Zr4GeSb3 in Pm-3m / DFT-r2SCAN / elastic shear modulus 50 GPa / elastic modulus (E) 130 GPa
Ca2AsBr in R-3m / strained cells' levels (r2SCAN, without spin-orbit coupling) / hole deformation potential Ξh 2.1 eV
CoAs2O6 in P-31m, temperature: 300 / DFT-HSE06 / Γ_4ph/Γ_total of heat-carrying modes (300 K, BTE, HSE06) 6.0 % / mean free path above which phonons carry half of the heat at room temperature (Boltzmann transport, HSE06) 40.3 nm
β-Mg2P2O7 / DFT-HSE06 / static relative permittivity 8.6 [experiment: Mg2P2O7 (α, P21/c): static permittivity = 6.1 (ceramic, at microwave frequency)]
joséite-B (Bi4Te2S), (10-14) surface plane / r2SCAN+D4 (remark: perhaps lowered by a distortion) / surface energy γ 0.52 J m⁻²
LaTlTe4 in P4/nbm / DFT-HSE06 / calculated band gap 0.81 eV
P2Te2O9 in Cc / the Bethe-Salpeter equation for an X-ray absorption spectrum (on r2SCAN's bands) (remark: at one of O's 9 sites) / X-ray absorption cross section at the first maximum of the oxygen K edge from the Bethe–Salpeter equation 1.37 Mb
Ba3Si2B6O16 in P-1 / DFT-r2SCAN / density 4.22 g/cm³ / formation energy ΔEcp relative to the most competing phases -22 meV per atom / E_coh 6.60 eV per atom
Sc3Te2Se2 in C2/m / the Boltzmann equation for a metal (r2SCAN, scaled by Ziman's formula, with PBEsol's spin-orbit correction) / phonon-limited resistivity at 77 K from the Ziman formula (r2SCAN, including any spin-orbit correction) 5.93 μΩ·cm
HgMg2S3 in Cmc21 / r2SCAN+rVV10 / calculated band gap 2.42 eV
Sc4Mg3Fe in Im-3m / DFT-r2SCAN / magnetic moment per atom 0.00 μB per atom
tetragonal GaAgS2 / r2SCAN, of the electrons alone, at long wavelengths / Δn 0.060 / index of refraction 2.498 [experiment: size of the birefringence = 0.054 (at 10600 nm), refractive index = 2.4 (chalcopyrite)]